Simulation summary

Crystal, Space group, Case, Theory, Result
Sn2S2SeTe, P3m1, -, LDA (VWN), N(E) within ~0.2 eV of EF 0.252 states/eV per atom
Zr2Ir3Cd2, R-3m, -, GGA-PBEsol, bulk elastic modulus 154 GPa
Hf3Si2, P4/mbm, -1% biaxial strain in the (001) plane, GGA-PBEsol, average volume per atom 17.4 Å3/atom
KLaTi2O6, C2/m, uniaxial strain ∥ [010]: -1%, mBEEF, theoretical direct band gap 4.015 eV
Mg2Sc2Au4B, I4/mmm, lattice parameters set to Mg2Sc2Ir4B values, DFT-LDA, N(E) within ~0.2 eV of EF 0.542 states/eV per atom
LiAlS2, P63/mmc, -, r2SCAN+D4, ΔEf -1.28 eV per atom
Cu2TlGaS4, I-4, -, HSE, electron effective mass m* 0.14 m0
Li3TaO4, C2/m, "-3% biaxial strain parallel to (001), zero out-of-plane strain", GGA-PBEsol, strain energy 16.12 meV atom⁻¹; average in-plane stress (tensile positive) -9.322 GPa
Pd5Tl, Cmmm, -, HSE, theoretical bandgap energy 0.00 eV
NaCaYF6, P3, -, HSE, electron effective mass m* 0.58 m0
ScHf3C2S2, P3m1, -, BEEF-vdW, N(E) within ~0.2 eV of EF 0.341 states/eV per atom
SrLa, P-3m1, lattice parameters set to CaLa values, GGA-PBEsol, c-axis resistivity–mean free path product 19.03 10⁻¹⁶ Ω m²